Simulation summary

Formula  System  Method  Remark  Result
fluorinated α-Al2O3 (0001) surface bearing 15.3 bridging F atoms/nm²  recoil ejection of F from the surface, outermost F atom held by 2 F-Al bonds to the surface, recoil direction 50° from the outward normal with random open azimuth, 1.37 nm² cell, 0 K  HSE06 on r²SCAN geometries  not checked against measurements  energy to remove a neutral F atom to infinity without relaxation 7.55 eV
pristine Ge(100) in the p(2×2) buckled-dimer reconstruction after an uptake of 0.8 HF nm⁻²  recoil ejection of H from the surface, T = 0 K, cell area A = 1.28 nm², outward recoil ⊥ surface, H bound to 1 surface Ge, height −0.14 Å relative to the topmost atom  HSE06 on r²SCAN geometries  the same calculation in r2SCAN missed its lab check on differences between elements' cohesive energies  energy to remove a neutral H atom to infinity without relaxation 3.11 eV
m-HfO2(-111) + 0.8 HBr nm⁻² (added to the bare surface)  recoil ejection of OH from the surface, recoil group: whole OH, direction: outward normal, O-Hf bonds to surface: 2, depth of group's O below highest atom: 1.11 Å, cell: 1.31 nm², temperature: 0 K  RPBE on r²SCAN geometries  not checked against measurements  frozen-geometry removal energy E_rem of neutral OH 5.83 eV
slab of Si(100)-(2×1) with each dimer atom capped by one H and 6.8 caps per nm² subsequently exchanged for Br  recoil ejection of SiBr from the surface, T = 0 K, supercell area 1.18 nm², outward normal recoil of the whole SiBr species, with its Si atom 2.10 Å deeper than the topmost atom and 3 Si–Si bonds to the surface  PBEsol on r²SCAN geometries  the same calculation in r2SCAN missed its lab check on differences between elements' cohesive energies  frozen-geometry removal energy E_rem of neutral SiBr 6.11 eV
S/Mo(100) at a coverage of 7.6 atoms/nm²  recoil ejection of S from the surface, topmost S, bonded to 5 Mo atoms of the slab, initial velocity along the outward normal, 0.79 nm² supercell, T = 0 K  RPBE on r²SCAN geometries  the same calculation in r2SCAN missed its lab check on differences between elements' cohesive energies  energy to remove a neutral S atom to infinity without relaxation 4.97 eV
F/Al(110) at a coverage of 1.1 atoms/nm²  recoil ejection of F from the surface, F recoil perpendicular to and away from the surface, outermost site, 1 F–Al surface bond, cell area 0.90 nm², 0 K  r2SCAN  this method missed its lab check on differences between elements' cohesive energies  energy to remove a neutral F atom to infinity without relaxation 5.51 eV